Relaxed structures from a DFT study of the etch step (*O)3SiF + H2O(g) → (*O)2SiF(OH) + *OH (H2O breaking the Si-O back bond) on amorphous SiO2 with 1.4 free OH per nm²

They can include metastable forms, forms that only their symmetry keeps from distorting, and reference structures, such as a clean host or a free molecule. Many lattices were held, and may come from another functional. Learned potentials proposed many of the starting structures, and made any amorphous part.

A slab (1 F, 9 H, 58 O and 29 Si atoms), relaxed in r2SCAN+rVV10 with the first 34 atoms held:
97
Lattice="12.0481 0 0 -0.1842 12.0409 0 0 0 25" pbc="T T F"
H 6.495 8.504 6
H 1.397 2.37 6.221
H 5.891 4.253 6.189
H 11.44 11.547 6.235
O 0.269 11.591 6.618
O 0.771 2.226 6.933
O 8.161 3.645 7.092
H 10.633 4.226 7.212
Si 6.606 3.958 7.436
Si 6.571 8.685 7.449
Si 0.771 0.764 7.654
O 7.192 10.182 7.744
H 2.94 4.14 7.884
Si 9.444 3.98 8.027
O 5.941 2.668 8.148
O 7.549 7.546 8.092
O 5.076 8.57 8.086
O 2.237 0.405 8.21
O 6.488 5.182 8.481
O 9.145 0.083 8.704
O 11.695 0.874 8.784
O 9.067 5.368 8.81
O 3.884 10.753 8.875
O 9.703 2.679 8.951
Si 7.654 6.183 8.968
Si 7.948 10.878 9.001
Si 3.326 0.06 9.347
Si 10.2 1.178 9.301
Si 4.285 9.267 9.312
O 8.806 9.659 9.647
O 2.968 8.441 9.835
O 6.863 11.426 10.101
O 5.329 9.28 10.562
O 2.308 11.819 10.685
Si 2.968 4.294 9.356
O 3.057 5.888 9.525
Si 5.336 2.512 9.635
O 4.486 1.143 9.652
O 4.325 3.7 10.005
O 1.734 3.644 10.209
O 7.399 6.402 10.555
Si 2.863 7.044 10.608
O 6.583 2.673 10.652
O 10.469 1.08 10.869
O 1.407 6.811 11.288
Si 9.115 9.533 11.278
O 9.171 3.258 11.533
O 4.096 7.123 11.67
O 10.532 10.169 11.725
Si 7.074 11.629 11.68
O 8.111 0.95 11.824
Si 7.736 2.526 11.75
Si 1.367 3.321 11.771
O 9.02 8 11.787
Si 10.452 2.301 11.922
O 11.808 3.161 11.895
Si 7.741 7.018 12.012
Si 5.051 8.423 11.956
O 7.961 10.347 12.087
Si 2.034 0.297 12.165
O 2.1 1.937 12.227
O 6.455 7.87 12.521
O 0.318 11.915 12.495
O 5.8 11.93 12.647
O 1.787 4.631 12.682
Si 1.214 6.169 12.768
O 4.315 9.394 13.008
Si 11.345 10.763 13.009
O 8.073 5.898 13.146
O 7.236 2.97 13.197
O 10.174 1.597 13.327
O 2.834 11.646 13.255
O 11.748 6.116 13.36
O 0.23 9.548 13.549
O 1.949 7.298 13.709
Si 3.62 10.446 14.024
O 10.27 11.325 14.146
Si 9.352 0.516 14.248
Si 6.27 0.08 14.281
O 7.708 11.727 14.312
Si 1.213 8.592 14.417
Si 8.307 5.664 14.742
Si 7.544 2.637 14.757
O 2.48 9.566 14.869
O 4.863 11.177 14.867
O 6.263 1.578 14.994
Si 11.428 6.364 14.953
O 9.828 6.12 15.12
O 8.828 1.741 15.278
O 7.863 4.167 15.279
O 0.104 7.799 15.384
F 7.359 6.652 15.522
O 0.086 5.212 15.87
H 11.858 3.24 16.027
O 11.535 2.337 16.144
H 10.578 2.43 16.063
H 0.834 5.485 16.408

A slab (1 F, 9 H, 58 O and 29 Si atoms), relaxed in r2SCAN+rVV10 with the first 34 atoms held:
97
Lattice="12.0481 0 0 -0.1842 12.0409 0 0 0 25" pbc="T T F"
H 6.495 8.504 6
H 1.397 2.37 6.221
H 5.891 4.253 6.189
H 11.44 11.547 6.235
O 0.269 11.591 6.618
O 0.771 2.226 6.933
O 8.161 3.645 7.092
H 10.633 4.226 7.212
Si 6.606 3.958 7.436
Si 6.571 8.685 7.449
Si 0.771 0.764 7.654
O 7.192 10.182 7.744
H 2.94 4.14 7.884
Si 9.444 3.98 8.027
O 5.941 2.668 8.148
O 7.549 7.546 8.092
O 5.076 8.57 8.086
O 2.237 0.405 8.21
O 6.488 5.182 8.481
O 9.145 0.083 8.704
O 11.695 0.874 8.784
O 9.067 5.368 8.81
O 3.884 10.753 8.875
O 9.703 2.679 8.951
Si 7.654 6.183 8.968
Si 7.948 10.878 9.001
Si 3.326 0.06 9.347
Si 10.2 1.178 9.301
Si 4.285 9.267 9.312
O 8.806 9.659 9.647
O 2.968 8.441 9.835
O 6.863 11.426 10.101
O 5.329 9.28 10.562
O 2.308 11.819 10.685
Si 2.933 4.271 9.357
O 2.954 5.87 9.485
O 4.485 1.15 9.653
Si 5.34 2.522 9.66
O 4.316 3.715 9.995
O 1.717 3.59 10.224
O 7.36 6.446 10.532
Si 2.857 7.022 10.586
O 6.522 2.658 10.787
O 10.328 1.026 10.885
Si 9.231 9.536 11.227
O 1.434 6.808 11.336
O 4.173 7.018 11.553
O 10.679 10.107 11.637
O 9.074 3.175 11.732
O 9.068 8.011 11.713
Si 7.077 11.53 11.681
Si 1.322 3.267 11.785
O 11.756 3.043 11.902
Si 7.746 7.107 11.948
Si 5.024 8.371 11.908
Si 10.384 2.198 11.996
Si 7.597 2.516 11.989
O 8.147 10.399 12.046
O 7.91 0.919 12.096
Si 2.067 0.26 12.191
O 2.092 1.904 12.259
O 6.468 7.949 12.501
O 0.356 11.869 12.542
O 5.773 11.467 12.62
O 1.709 4.586 12.688
Si 1.232 6.156 12.816
O 4.093 9.221 12.897
Si 11.4 10.672 12.991
O 8.125 5.999 13.052
O 2.886 11.591 13.265
O 10.16 1.46 13.399
O 7.16 2.992 13.474
O 11.788 6.188 13.454
O 0.289 9.454 13.51
O 2.024 7.251 13.745
H 9.304 3.718 14.02
Si 3.584 10.297 13.988
O 10.258 11.177 14.087
Si 9.257 0.309 14.217
Si 6.084 11.643 14.241
Si 1.281 8.551 14.438
O 7.704 11.355 14.355
Si 8.721 5.823 14.533
O 9.413 4.368 14.722
O 6.034 1.087 14.819
O 2.477 9.54 14.924
O 4.897 10.723 14.868
Si 7.182 2.232 14.954
Si 11.422 6.579 15.024
O 9.824 6.915 14.975
O 8.618 1.469 15.231
O 0.26 7.864 15.504
F 7.508 5.928 15.554
H 11.241 4.587 15.941
O 11.777 5.381 16.043
O 6.774 3.224 16.134
H 6.998 4.159 16.112

A slab (1 F, 9 H, 58 O and 29 Si atoms), relaxed in r2SCAN+rVV10 with the first 34 atoms held:
97
Lattice="12.0481 0 0 -0.1842 12.0409 0 0 0 25" pbc="T T F"
H 6.495 8.504 6
H 1.397 2.37 6.221
H 5.891 4.253 6.189
H 11.44 11.547 6.235
O 0.269 11.591 6.618
O 0.771 2.226 6.933
O 8.161 3.645 7.092
H 10.633 4.226 7.212
Si 6.606 3.958 7.436
Si 6.571 8.685 7.449
Si 0.771 0.764 7.654
O 7.192 10.182 7.744
H 2.94 4.14 7.884
Si 9.444 3.98 8.027
O 5.941 2.668 8.148
O 7.549 7.546 8.092
O 5.076 8.57 8.086
O 2.237 0.405 8.21
O 6.488 5.182 8.481
O 9.145 0.083 8.704
O 11.695 0.874 8.784
O 9.067 5.368 8.81
O 3.884 10.753 8.875
O 9.703 2.679 8.951
Si 7.654 6.183 8.968
Si 7.948 10.878 9.001
Si 3.326 0.06 9.347
Si 10.2 1.178 9.301
Si 4.285 9.267 9.312
O 8.806 9.659 9.647
O 2.968 8.441 9.835
O 6.863 11.426 10.101
O 5.329 9.28 10.562
O 2.308 11.819 10.685
Si 2.928 4.265 9.358
O 2.949 5.866 9.486
O 4.483 1.15 9.652
Si 5.34 2.522 9.659
O 4.31 3.711 9.995
O 1.709 3.591 10.229
O 7.358 6.449 10.53
Si 2.864 7.021 10.581
O 6.517 2.658 10.781
O 10.336 1.04 10.884
Si 9.229 9.535 11.228
O 1.442 6.814 11.339
O 4.177 7.016 11.551
O 10.679 10.097 11.644
O 9.06 3.171 11.709
O 9.068 8.009 11.717
Si 7.079 11.537 11.681
Si 1.308 3.258 11.786
O 11.746 3.051 11.919
Si 7.75 7.098 11.949
Si 5.032 8.368 11.906
Si 10.363 2.21 12.008
Si 7.591 2.524 11.989
O 8.149 10.402 12.045
O 7.904 0.923 12.096
Si 2.068 0.253 12.192
O 2.081 1.897 12.264
O 6.472 7.941 12.504
O 5.779 11.462 12.629
O 0.368 11.842 12.556
O 1.712 4.578 12.695
Si 1.245 6.148 12.807
O 4.1 9.212 12.902
O 8.129 5.981 13.043
Si 11.399 10.656 12.999
O 2.896 11.589 13.265
O 10.177 1.405 13.378
O 11.799 6.186 13.45
O 7.105 2.984 13.458
O 0.284 9.423 13.513
O 2.036 7.227 13.759
Si 3.6 10.299 13.985
O 10.272 11.145 14.113
Si 9.272 0.292 14.218
Si 6.101 11.646 14.249
Si 1.296 8.543 14.43
O 7.718 11.34 14.358
Si 8.705 5.785 14.526
O 9.295 4.288 14.655
O 6.07 1.084 14.844
Si 7.223 2.244 14.935
O 2.486 9.534 14.92
O 4.905 10.727 14.874
Si 11.409 6.591 14.995
O 9.816 6.885 14.964
O 8.644 1.457 15.23
H 9.978 4.124 15.319
F 7.478 5.951 15.528
O 0.28 7.839 15.511
O 11.604 5.318 15.996
O 6.828 3.228 16.134
H 6.957 4.177 16.051
H 0.398 5.204 16.443

A slab (1 F, 9 H, 58 O and 29 Si atoms), relaxed in r2SCAN+rVV10 with the first 34 atoms held:
97
Lattice="12.0481 0 0 -0.1842 12.0409 0 0 0 25" pbc="T T F"
H 6.495 8.504 6
H 1.397 2.37 6.221
H 5.891 4.253 6.189
H 11.44 11.547 6.235
O 0.269 11.591 6.618
O 0.771 2.226 6.933
O 8.161 3.645 7.092
H 10.633 4.226 7.212
Si 6.606 3.958 7.436
Si 6.571 8.685 7.449
Si 0.771 0.764 7.654
O 7.192 10.182 7.744
H 2.94 4.14 7.884
Si 9.444 3.98 8.027
O 5.941 2.668 8.148
O 7.549 7.546 8.092
O 5.076 8.57 8.086
O 2.237 0.405 8.21
O 6.488 5.182 8.481
O 9.145 0.083 8.704
O 11.695 0.874 8.784
O 9.067 5.368 8.81
O 3.884 10.753 8.875
O 9.703 2.679 8.951
Si 7.654 6.183 8.968
Si 7.948 10.878 9.001
Si 3.326 0.06 9.347
Si 10.2 1.178 9.301
Si 4.285 9.267 9.312
O 8.806 9.659 9.647
O 2.968 8.441 9.835
O 6.863 11.426 10.101
O 5.329 9.28 10.562
O 2.308 11.819 10.685
Si 2.922 4.266 9.358
O 2.939 5.866 9.483
O 4.486 1.151 9.656
Si 5.337 2.528 9.66
O 4.308 3.716 9.994
O 1.71 3.577 10.227
O 7.374 6.42 10.545
Si 2.855 7.02 10.584
O 6.514 2.68 10.791
O 10.319 1.024 10.884
Si 9.251 9.533 11.222
O 1.437 6.806 11.343
O 4.179 7.011 11.541
O 10.71 10.074 11.637
O 9.072 3.166 11.721
O 9.061 8.013 11.703
Si 7.091 11.53 11.675
Si 1.315 3.253 11.789
O 11.753 3.023 11.918
Si 5.019 8.369 11.9
Si 10.371 2.191 12.007
Si 7.597 2.535 11.987
Si 7.742 7.107 11.957
O 8.205 10.443 12.041
O 7.867 0.932 12.113
Si 2.075 0.248 12.197
O 2.091 1.892 12.268
O 6.469 7.979 12.479
O 5.798 11.397 12.623
O 0.375 11.835 12.561
O 1.711 4.573 12.687
Si 1.242 6.145 12.82
O 4.076 9.209 12.887
Si 11.425 10.628 12.998
O 8.088 6.074 13.149
O 2.906 11.588 13.272
O 10.161 1.388 13.377
O 7.153 2.998 13.482
O 11.803 6.19 13.46
O 0.314 9.41 13.515
O 2.062 7.223 13.746
Si 3.59 10.281 13.987
O 10.288 11.122 14.11
Si 9.288 0.253 14.214
Si 6.109 11.576 14.236
Si 1.316 8.516 14.443
O 7.728 11.309 14.373
Si 8.452 6.393 14.703
O 6.053 1.034 14.801
O 9.838 7.212 14.823
Si 7.214 2.165 14.888
O 2.494 9.525 14.934
O 4.91 10.686 14.875
Si 11.352 6.648 14.983
O 8.638 1.431 15.229
F 7.292 7.285 15.297
O 0.315 7.819 15.519
O 8.661 5.056 15.575
H 7.904 4.507 15.864
O 11.433 5.413 16.016
O 6.826 3.24 16.05
H 10.603 4.924 16.109
H 6.558 2.899 16.907

A slab (1 F, 9 H, 58 O and 29 Si atoms), relaxed in r2SCAN+rVV10 with the first 34 atoms held:
97
Lattice="12.0481 0 0 -0.1842 12.0409 0 0 0 25" pbc="T T F"
H 6.495 8.504 6
H 1.397 2.37 6.221
H 5.891 4.253 6.189
H 11.44 11.547 6.236
O 0.269 11.59 6.618
O 0.771 2.226 6.933
O 8.161 3.645 7.092
H 10.634 4.226 7.212
Si 6.606 3.958 7.436
Si 6.571 8.685 7.449
Si 0.771 0.764 7.654
O 7.192 10.182 7.744
H 2.94 4.14 7.884
Si 9.444 3.98 8.027
O 5.941 2.668 8.148
O 7.549 7.546 8.092
O 5.076 8.57 8.086
O 2.237 0.405 8.21
O 6.488 5.182 8.481
O 9.145 0.083 8.704
O 11.695 0.874 8.784
O 9.067 5.368 8.81
O 3.884 10.753 8.875
O 9.703 2.679 8.951
Si 7.654 6.183 8.968
Si 7.948 10.878 9
Si 3.326 0.06 9.346
Si 10.2 1.178 9.301
Si 4.285 9.267 9.312
O 8.806 9.659 9.647
O 2.968 8.441 9.835
O 6.863 11.426 10.101
O 5.329 9.28 10.562
O 2.308 11.819 10.685
Si 2.932 4.265 9.358
O 2.954 5.866 9.483
O 4.484 1.149 9.653
Si 5.342 2.521 9.66
O 4.312 3.711 9.997
O 1.712 3.591 10.228
O 7.358 6.443 10.532
Si 2.865 7.02 10.58
O 6.522 2.654 10.781
O 10.335 1.038 10.884
Si 9.228 9.531 11.228
O 1.439 6.81 11.332
O 4.176 7.016 11.552
O 10.679 10.092 11.643
O 9.063 3.172 11.716
O 9.063 8.006 11.716
Si 7.08 11.535 11.681
Si 1.309 3.259 11.784
O 11.747 3.053 11.914
Si 5.028 8.369 11.906
Si 10.366 2.209 12.006
Si 7.593 2.523 11.993
Si 7.744 7.097 11.951
O 8.151 10.402 12.045
O 7.908 0.921 12.1
Si 2.066 0.252 12.191
O 2.078 1.897 12.264
O 6.469 7.947 12.502
O 5.778 11.459 12.624
O 0.366 11.84 12.554
O 1.709 4.579 12.695
Si 1.242 6.149 12.802
O 4.091 9.216 12.896
Si 11.395 10.656 12.999
O 8.116 5.992 13.062
O 2.892 11.591 13.267
O 10.181 1.416 13.383
O 11.794 6.185 13.443
O 7.108 2.982 13.46
O 0.277 9.424 13.521
O 2.033 7.231 13.749
Si 3.596 10.298 13.984
O 10.264 11.151 14.106
Si 9.266 0.299 14.213
Si 6.095 11.644 14.244
Si 1.296 8.542 14.43
O 7.713 11.344 14.36
Si 8.594 5.94 14.596
O 6.052 1.082 14.829
Si 7.203 2.239 14.935
O 9.807 6.969 14.925
O 2.484 9.533 14.921
O 4.903 10.722 14.87
O 9.034 4.429 14.981
Si 11.382 6.614 14.975
O 8.634 1.467 15.222
H 9.862 4.323 15.474
F 7.364 6.341 15.504
O 0.287 7.828 15.51
O 11.501 5.331 15.98
O 6.743 3.197 16.138
H 7.262 3.993 16.278
H 0.298 5.125 16.386
